Calculated properties

Task: estimate the DFT-r2SCAN result for a self-supporting film (orientation (0001), thickness 3.02 nm) of hexagonal MoP (molybdenum phosphide) (#187) (19-atomic-layer slab, Mo termination on both surfaces, ordered F overlayer adsorbed on the upper one at a coverage of 5.5 atoms/nm²) (remark: this method missed its lab check on elements' work functions).
Answer: average work function of the top and bottom surfaces 4.44 eV

Q: What does RPBE//r2SCAN+rVV10 give for Br-covered W(110) at a coverage of 14.2 Br atoms/nm², starting from the clean surface (A = 0.85 nm² per surface cell) (remark: a rebuilt layer, which a real surface needn't reach; r2SCAN+rVV10 missed its lab check on level shifts)?
A: The work function (WF) is 4.99 eV and the shift in work function (ΔΦ) caused by the surface modification is 0.35 eV.

Task: estimate the PBEsol on rescaled r2SCAN geometries result for a suspended 0.87 nm diameter [110]-oriented nanowire of cubic Mo3Si (trimolybdenum silicide) (#223) (28 atoms per unit cell, composition Mo21Si7) (remark: this method missed its lab check on elements' work functions).
Answer: WF 3.85 eV

Task: estimate the rev-vdW-DF2 result for an atomic F overlayer on Al/Cu-terminated η2-CuAl(001) (b < c < a setting) (lateral cell area: 1.23 nm²) (remark: the surface itself rearranges; may be far too high, as forms that rebuild the surface were set aside).
Answer: work function at an adsorbate density of 8.1 nm⁻² 5.94 eV and average net Bader charge on each adsorbate at 8.1 nm^-2 -0.89 e

Task: estimate the DFT-r2SCAN result for a free-standing 1.14 nm diameter [110] nanowire of TiAl (P4/mmm) (indices of the four-atom cell, 18 atoms per repeat, as Al9Ti9) (remark: this method missed its lab check on elements' work functions; magnetic here, unlike the bulk, perhaps spuriously).
Answer: WF 4.04 eV

Task: estimate the RPBE//r2SCAN+rVV10 result for initially bare NiSi(010), in the setting Pnma, whose b is the shortest axis, after adsorbing 14.2 O per nm² (1.13 nm² cell) (remark: a rebuilt layer, which a real surface needn't reach; the starting surface has a lower form).
Answer: work function (WF) 5.31 eV and shift in work function (ΔΦ) caused by the surface modification 0.76 eV

Q: What does RPBE//r2SCAN+rVV10 give for N-covered Rh(111) at a coverage of 8.0 N atoms/nm², starting from the clean surface (A = 0.75 nm² per surface cell) (remark: r2SCAN+rVV10 missed its lab check on level shifts; r2SCAN+rVV10's magnetism here may be an artefact)?
A: The work function (WF) is 5.77 eV and the shift in work function (ΔΦ) caused by the surface modification is 0.78 eV.

Q: What does r2SCAN+rVV10 give for initially clean ZrN(100) after adsorption of 19.1 Cl atoms per nm² (A = 0.84 nm² per surface cell) (remark: a rebuilt layer, which a real surface needn't reach; its electronic state is in doubt; the slab may be too thin)?
A: The work function (WF) is 4.42 eV and the shift in work function (ΔΦ) caused by the surface modification is 2.14 eV.